DFT results

| Crystal | Case | Functional | Remark | Surface-normal component of the infrared intensity per cell [km/mol] |
|---|---|---|---|---|
| hydroxylated (101) face of α-cristobalite SiO$_2$ with 4.9 OH nm⁻² present as single silanols | band of the Si-O stretch of OH bonded to Si (mixed with the motion of the slab's own bonds; bend of OH bonded to Si; 5 modes per cell) at the reacting site before the step Hf-O-H* + TiCl4 → Hf-O-TiCl3* + HCl (earlier: HfCl4 binds at O-H and loses Cl as HCl, then H2O replaces the grafted group's Cl with OH, releasing HCl (three times)), slab model with a cell area of 1.6 nm² | DFT-PBEsol | not checked against measurements | 240 |